DFT results

formula & symmetry & case & functional & calculated largest energy gap near the Fermi level [eV] & calculated HOMO-LUMO gap [eV] \\
\hline
Sn3GeS2Se6 & P3m1 & neutral S-on-Se antisite (site 2 of 6), 36-atom cell & B3LYP & 1.137 & 1.137 \\